Calculated properties

We ran one-shot HSE06 on r2SCAN+rVV10 orbitals and geometries on a freestanding (110)-oriented ZrO2 thin film 8 cation layers thick, cut from the ferroelectric orthorhombic Pca2_1 phase (bulk P along [001], HCl surface density of 3 per 37 Å² on each of the two faces) (remark: not checked against measurements) and found that its surface energy σ (mean of both faces, relative to the crystal and free HCl at 0 K) is -0.3 J m-2, its ΔE vs. bulk m-phase (P21/c) and free HCl at 0 K is -21.1 meV per cation, its energy of the uncleaved crystal above the bulk monoclinic phase (space group P21/c) is 62.4 meV per cation and its integral adsorption energy per HCl, starting from the uncovered film (negative for exothermic uptake) is -1.407 eV.
When the band of the O-H stretch of OH bonded to Ga and In (2 modes per cell) on amorphous InGaZnO4 with a surface OH density of 6.9 nm⁻² (1.2 nm² per periodic cell) is calculated with GGA-PBEsol (remark: not checked against measurements; one small patch, and a learned potential made the glass), the IR band intensity per simulation cell (electric field along the surface normal) is 40 km/mol.
We ran r2SCAN+rVV10 on c-CeO2(110) (fluorite, Fm-3m, free-standing slab, 8 cation layers) (double-sided HF adsorption, 4 per side per 42 Å² cell) (remark: not checked against measurements) and found that its average bond length d_avg between surface H2O and its 1 coordinating cation is 2.57 Å and its average net charge from Bader analysis of surface H2O coordinated to 1 metal center is 0.04 e.
When an As dangling bond (backed by one As, one Ga and one In) with S in place of the As near the interface of Al2O3 on As-terminated In0.5Ga0.5As(001) (0.9 Å into the In0.5Ga0.5As from interface 1, the upper As-terminated (001) face of In0.5Ga0.5As against Al2O3) is calculated with r²SCAN (remark: one site in one model; shallow levels aren't counted), the stable charge state across the In0.5Ga0.5As band gap is 0.00 e.
We ran rev-vdW-DF2//r2SCAN+rVV10 on RuO4 adsorbed on a full inhibitor layer of 2,2,6,6-tetramethyl-3,5-heptanedione (enol) (bound by Hthd → C11H19O2* + ½ H2; 1.9 per nm²) on bare (0001) face of ruthenium (in-plane cell area 1.57 nm²) (remark: not checked against measurements; the adsorbed precursor is ionized, so this holds only at about one per cell) and found that its E_ads of the molecule (negative = bound) is -0.87 eV.
We ran HSE06 on Ta on Al's site in CuAu-ordered GaAlAs2 [P-4m2] (an ordered alloy, with the pure elements as reservoirs) (remark: a hybrid suits this metal reservoir poorly; not checked against measurements) and found that its ΔH_f (E_F = E_VBM + E_g/2) is 2.73 eV, its favored charge state for the Fermi level at the gap center is 0.00 e, its E_form at the VBM (q = +2) is 1.62 eV, its E_form at the VBM (q = +1) is 1.90 eV and its E_form at the VBM (q = 0) is 2.73 eV.
We ran r2SCAN+rVV10 on the etch step (*O)3SiF + HCl(g) → (*O)2SiClF + *OH (HCl breaking the Si-O back bond) on amorphous SiO2 with 1.4 free OH per nm² (at the Si that starts bonded to F at 1.58, O at 1.62, O at 1.64 and O at 1.66 Å, whose 1.66 Å bond breaks, 1.45 nm² cell) (remark: this method missed its lab check on barriers; one patch of a glass that a learned potential made; one site of one small amorphous model; the surface is metastable, as it has a lower form) and found that its E(TS) − E(adsorbed reactants) is 0.78 eV, its saddle-point energy relative to the separated-reactant asymptote is 0.46 eV and its backward activation energy E_a,b is 1.66 eV.
When cleavage fracture on (01-12) planes in NbLiO3 [R3c] (structure type: LiNbO3, bulk layer spacing at the cut: 0.98 Å, terminations of the two faces: Li/O) is calculated with r²SCAN (remark: not checked against measurements; may depend on the slab's thickness), the relaxed work of separation W_sep in the 1×1 surface cell (both surfaces combined) is 1.80 J m-2, the ideal work of separation W_sep to create two unrelaxed surfaces is 2.69 J m-2 and the unrelaxed work of separation per bond broken is 0.59 eV.
When P42/nmc-phase ZrO2 with 1.56% O-site vacancies left uncompensated (pseudomorphic to the polar phase's (111) plane biaxially strained by 0%, adopting its own minimum-energy orientation, Zr32O63 cell) is calculated with r2SCAN+rVV10, the Born effective charge Z* of Zr (average) is 5.40 e and the Born effective charge Z* of O (average) is -2.74 e.
When an O atom (bonded to 5 In; to 4 In without the defect; 3.39 Å from the defect) at an O vacancy (charge +2; the missing O was bonded to 4 In; nearest metals In at 1.9 Å, In at 2.3 Å, In at 2.6 Å, In at 2.8 Å and In at 3.0 Å) in glassy In2O3 is calculated with HSE06 on r2SCAN geometries (remark: such values missed their lab check; a learned potential made the glass), the electric quadrupole coupling constant C_Q of the O-17 nucleus is -1.76 MHz.
When an isolated pair of neutral B and Pd atoms (lowest electronic state found, relative to the separate atoms) is calculated with scalar-relativistic PBE0 (remark: not checked against measurements), the E_int at R = 0.9 Å is 51.27 eV, the E_int at R = 1 Å is 27.99 eV, the E_int at R = 1.1 Å is 14.54 eV, the E_int at R = 1.2 Å is 6.620 eV, the E_int at R = 1.3 Å is 1.901 eV and the E_int at R = 1.4 Å is -0.896 eV.
When tetragonal (P42/nmc) ZrO2 with Mg on 6.25% of the cation sites and compensating vacancies on 3.12% of the O sites (clamped to the polar phase's (111) plane at -2% biaxial strain, in its own lowest orientation, one quasi-random Zr30Mg2O62 cell) is calculated with r²SCAN (remark: not checked against measurements), the tr(ε_∞)/3 is 4.90.
When Ti-doped ZnO (P63mc, 6.25% of Zn sites substituted, 2.6×10²¹ cm⁻³) (periodically repeated neutral dopants, lattice constants fixed at the undoped r2SCAN values, no SOC) is calculated with LAK on r2SCAN geometries (remark: not checked against measurements; dopant states pin the Fermi level, so the carrier count is an estimate), the mean energy of the second-lowest majority-spin Ti d level in the conduction band (above the valence band edge) is 4.75 eV, the bottom of the second-lowest majority-spin Ti d level in the conduction band (above the valence band edge) is 4.31 eV, the top of the second-lowest majority-spin Ti d level in the conduction band (above the valence band edge) is 5.34 eV, the filling of the second-lowest majority-spin Ti d level in the conduction band is 0.0 % and the share on Ti of the second-lowest majority-spin Ti d level in the conduction band is 62 %.
We ran HSE06 (relaxed in HSE06) on oxygen vacancy (V_O) in amorphous indium gallium oxide with In:Ga = 3:1 (Fermi level at the conduction band edge, relative to ½O2) (remark: a learned potential made the glass; not checked against measurements; some of its traps are shallow in r2SCAN, and may ionise in a larger cell) and found that its formation energy spread (1σ) over sites at charge 0 is 0.42 eV.
When gaseous GaH3(NMe3) (name: trihydrido(trimethylamine)gallium) is calculated with ωB97M-V//ωB97X-D3(BJ) (remark: not checked against measurements; the ion is at best metastable; a dipole-bound anion wouldn't show in this basis), the adiabatic electron affinity (anion is a weakly bound complex of fragments) is -0.64 eV.
We ran transition-state theory on r2SCAN+rVV10 on tricarbonyl(cycloheptatriene)molybdenum adsorbed on a full inhibitor layer of bis(dimethylamino)dimethylsilane (bound by SiMe2(NMe2)2 → SiC4H12N* + C2H6N*; 1.3 per nm²) on bare W(110) (1.48 nm² cell, gas at 10 Pa) (remark: not checked against measurements; it binds more strongly between the inhibitors; with estimated vibrations) and found that its base-10 logarithm of the equilibrium fractional coverage of the intact adsorbate at 250 °C, without reactions is -8.9.
When a free-standing 0.43 nm diameter [2-1-10] nanowire of WC [P-6m2] (4 atoms per repeat, as W2C2, 300 K, current along the wire) is calculated with RPBE on rescaled r2SCAN geometries (remark: not checked against measurements; partly reconstructed from the ideal cut), the conductance in the ballistic limit (Fermi energy shifted by -0.2 eV) is 2.00 G₀, the conductance in the ballistic limit (Fermi energy shifted by -0.1 eV) is 2.60 G₀, the conductance in the ballistic limit (Fermi energy shifted by +0.1 eV) is 3.00 G₀ and the conductance in the ballistic limit (Fermi energy shifted by +0.2 eV) is 2.99 G₀.
We ran HSE06 on P42/nmc-phase ZrO2 with 1.56% O-site vacancies left uncompensated (Zr32O63 cell at its equilibrium lattice parameters) (remark: the same calculation in r2SCAN+rVV10 missed its lab check) and found that its mean static dielectric constant at fixed strain is 51.6, its smallest principal value of ε_r^S (static) is 18.4, its intermediate principal value of the clamped static dielectric tensor is 66.5 and its largest eigenvalue of the static dielectric tensor at fixed strain is 69.9.
When a surface O atom (bonded to 3 Al, and to Hf of the adsorbate; 0.2 Å below the adsorbate-free surface's top heavy atom; one of 2 alike) beside the adsorbed product of the step HfCl4 → HfCl3* + Cl* on clean α-Al2O3(0001) slab (at a coverage of 0.73/nm²) is calculated with r2SCAN+rVV10 (remark: the product may have lower forms), the length of the shortest oxygen–aluminum bond is 1.78 Å, the maximum O–Al bond length is 2.03 Å and the O–Hf bond length to the adsorbate is 2.09 Å.
When a C atom (in C10H9Ru; bonded to H, 2 C and Ru; one of 6 alike) of reacted RuCp2 (split into C10H9Ru (on Al and Ru) and H (on Ru)) on bare (110) face of RuAl (at a coverage of 1.00/nm²) is calculated with RPBE ΔSCF on r2SCAN+rVV10 geometries (remark: its lab check passed, but had no case like this; other products may be lower), the C 1s core-level binding energy relative to E_F (calibrated against one experimental peak) is 284.64 eV.
We ran r²SCAN on a Si vacancy with added 4 H near the interface of nitrided SiO2 on 4H-SiC(11-20) (d = 2.2 Å into 4H-SiC from interface 1) (remark: one site in one model; the defect moves or rebonds away from this site; includes a wider rearrangement of the stack; not checked against measurements) and found that its reaction energy ΔE for passivation with H2 molecules as the atom reservoir (ΔE < 0 if exothermic, E_F at midgap in 4H-SiC) is -6.56 eV.
When B19 RhMo (DFT-r2SCAN optimised structure, b_0 < a_0 < c_0) is calculated with r2SCAN + Boltzmann transport with a constant mean free path (remark: this method missed its lab check; the lattice has imaginary phonons at 295 K in one or more functionals), the 295 K ordinary Hall coeff. (low field, B along a, − for electrons, + for holes) is 1.75 ×10⁻¹⁰ m³/C, the ordinary Hall coefficient R_0 at 295 K in a weak field parallel to b (negative for electron-like carriers) is 1.82 ×10⁻¹⁰ m³/C, the normal Hall coefficient at 295 K in a weak magnetic field parallel to c (negative for n-type conduction) is 0.648 ×10⁻¹⁰ m³/C and the directionally averaged low-field Hall coefficient R_0 at T = 295 K is 1.41 ×10⁻¹⁰ m³/C.
We ran PBEsol on HSE06 geometries on an interstitial O atom (O_i) in beta-Si3N4 (charge -1, spin 1/2, about Cs symmetry, nucleus: Si with 1 O at 1.76 Å and 4 N at 1.77 to 1.92 Å, 1.76 Å from the atom with the most spin) (remark: this charge is never the stable one; the isotropic part lacks core polarization) and found that its ²⁹Si Fermi contact term is 23.6 MHz and its ²⁹Si dipolar hyperfine coupling T (A∥ = a_iso + 2T) is -0.38 MHz.
We ran ωB97M-V without VV10//ωB97X-D3(BJ) on gaseous GeH2Ph (name: dihydrido(phenyl)germanium) and found that its permanent dipole moment is 0.92 D.
We ran HSE06 on r2SCAN geometries on the N monovacancy at a mixed-type threading dislocation (b = a + c) in AlN [P63mc] (Burgers vector b = 1/3⟨11-23⟩, ξ ∥ [0001], glide plane (1-100), most stable core structure found, defect spacing of 10.0 Å along the dislocation line) (remark: the same calculation in r2SCAN missed its lab check in Si; may not be converged with the cell's size) and found that its E_b to the dislocation (q = +1, E_b > 0 attractive) is 2.66 eV, its E_b to the dislocation (q = +3, E_b > 0 attractive) is 4.94 eV, its E_b to the dislocation (q = +2, E_b > 0 attractive) is 3.75 eV, its E_b to the dislocation (q = -1, E_b > 0 attractive) is 4.56 eV and its E_b to the dislocation (q = -2, E_b > 0 attractive) is 6.08 eV.
We ran r2SCAN+rVV10 on polar orthorhombic (Pca21) Hf0.5Zr0.5O2 ((101) film at -3% biaxial strain, one quasi-random Hf16Zr16O64 cell, single domain, axis 1 the long one and 3 along the polarization as counted from fluorite) (remark: not checked against measurements) and found that its stiffness coefficient C11 is 449 GPa, its stiffness coefficient C22 is 384 GPa, its stiffness coefficient C33 is 389 GPa, its stiffness coefficient C23 is 138 GPa, its stiffness coefficient C13 is 139 GPa and its stiffness coefficient C12 is 200 GPa.
We ran HSE06+rVV10 on r2SCAN+rVV10 geometries on one V atom on free-standing monolayer 1T-PtSe2 with one Se vacancy in the upper face (remark: the same calculation in r2SCAN+rVV10 missed its lab check; a lower state that displaces an atom of the sheet isn't counted) and found that its E_sheet + E_free atom − E_sheet+atom at the most stable site is 4.68 eV and its energy at the most stable site relative to an adatom on the pristine sheet is -1.98 eV.
We ran PBE0-D3(BJ)/SMD//B3LYP-D4 with no outer waters on the aqueous conversion of [In(C2H3N3)(H2O)5]³⁺ (octahedral, singlet, ligand bound by 1 ring N, protonated at ring N) to [In(C2H3N3)(H2O)6]³⁺ (pentagonal bipyramidal, singlet, ligand bound by 1 ring N, protonated at ring N) (balanced by liquid water; ligand, in any protonation state: 1,2,3-triazole) (remark: not checked against measurements) and found that its standard Gibbs energy change at 25 °C is 23.1 kJ/mol.
When the gas-phase dissociative ionization e⁻ + W(O)Me2 → W(O)Me⁺ + CH3 + 2 e⁻ is calculated with ωB97M-V//ωB97X-D3(BJ) (remark: not checked against measurements; a ground state's spin is unsure), the thermodynamic threshold (T = 0 K) is 10.89 eV.
We ran HSE06 on oxygen vacancy (V_O) in amorphous gallium zinc oxide with Ga:Zn = 5:1 (mean of 8 O sites, each with 2 Ga + 1 Zn nearest neighbours, E_F = CBM, against ½O2) (remark: a learned potential made the glass; not checked against measurements) and found that its formation energy in charge state +2 is 4.86 eV.
When the gas-phase oxidative addition Ru(chd)(CO)2 + H2O → RuH(chd)(OH)(CO)2 (chd: 1,3-cyclohexadiene) is calculated with PW6B95-D3(BJ)//ωB97X-D3(BJ) (remark: the same calculation in ωB97M-V missed its lab check on activation energies; part of the path wasn't followed, so the barrier may be higher), the enthalpy of the singlet transition state relative to the separated reactants at 298 K is 108.4 kJ/mol.
We ran HSE06 on r2SCAN geometries on an O atom (bonded to 2 Ga and 2 Zn; 3.31 Å from the defect) at an O vacancy (charge 0; the missing O was bonded to 1 Ga and 2 Zn; nearest metals Ga at 1.5 Å, Zn at 1.6 Å, Zn at 2.0 Å, Ga at 3.1 Å and Zn at 3.6 Å) in amorphous GaZnO_x (Ga/Zn = 1/2) (remark: such values missed their lab check; a learned potential made the glass) and found that its electric quadrupole coupling constant C_Q of the O-17 nucleus is -2.78 MHz.